Hf5Sn7O24 (P1) by r²SCAN+rVV10 => V/N 12 Å³/atom